Calculated properties

r2SCAN meta-GGA run on Ga6Mn5 in C2/m, no. 12, (110) surface finished: work function = 4.2 eV
r2SCAN meta-GGA run on Ca3Ag2Ga9 in Pmmn, (021) surface finished: work function = 3.8 eV
r2SCAN meta-GGA run on Sn2Al3CuEr3 in P-62m, no. 189, (10-10) surface finished: work function = 3.4 eV
r2SCAN+rVV10 run on GaCu2Te3 in Imm2, no. 44, (100) surface finished: work function = 5.2 eV
r2SCAN meta-GGA run on IrTiHf in Imma, no. 74, (121) surface finished: work function = 3.8 eV
r2SCAN meta-GGA run on Ag3Li in Pm-3m, no. 221, (221) surface finished: work function = 3.9 eV
r2SCAN meta-GGA run on Ni2CuIn in I4/mmm, (100) surface, no spin finished: work function = 4.5 eV
r2SCAN meta-GGA run on PdCaSb in Pnma, no. 62, (210) surface finished: work function = 4.0 eV
r2SCAN meta-GGA run on GaHfGe in Cmcm, no. 63, (021) surface finished: work function = 4.2 eV
r2SCAN meta-GGA run on ScReAl in Cmcm, (001) surface finished: work function = 3.6 eV
r2SCAN meta-GGA run on NiNb2As in P2_1/m, no. 11, (012) surface, spin polarization neglected finished: work function = 4.3 eV
r2SCAN+rVV10 run on WNb in Cmmm, no. 65, (113) surface finished: work function = 4.0 eV